DFT-r2SCAN predicts that an O atom (of a hydroxyl; neighbours In at 2.17 Å (which has 5 O), In at 2.30 Å (5 O), In at 2.36 Å (5 O); H at 0.970 Å; 0.97 Å from the defect) at two interstitial H from a split H2 (charge 0; as one H on metal and a hydroxyl; the metals nearest to either H are In at 1.8 Å, Zn at 2.3 Å, Zn at 2.4 Å, In at 2.8 Å and In at 2.8 Å) in amorphous oxide of In and Zn in the atomic ratio 5:1 (remark: such values missed their lab check; a learned potential made the glass) has a quadrupole coupling C_Q of ¹⁷O of -6.29 MHz and a field-gradient asymmetry η of 0.22.
HSE06 on r²SCAN geometries predicts that an added antimony atom in sp²-hybridized amorphous BN (charge state -1, EF at midgap, averaged over the lowest-energy site of each cell) (remark: not checked against measurements; the glass is a bond-switching model; the guest binds to a flaw of the glass in some cells; an electronic state is unsure; the glass settled further in some cells) has a solution energy (against a free Sb atom) of -0.98 eV.
r²SCAN+rVV10 predicts that single Nb atom on freestanding 1H-phase MoTe2 monolayer with two Te vacancies on opposite faces at nearest sites (in its adsorbed configuration) (remark: this method missed its lab check) has a distance from the sheet's mid-plane of 1.69 Å.
DFT-r2SCAN predicts that an unsupported Ø 1.15 nm nanowire with [100] axial orientation, made of osmium monosilicide [Pm-3m] (24-atom Os12Si12 repeat unit, axial transport at 300 K, atomic-sphere projection) (remark: magnetic here, unlike the bulk, perhaps spuriously; another spin state competes; another spin state is nearly tied, and may conduct very differently) has a share of the ballistic conductance (on the undercoordinated atoms) of 81.0 %.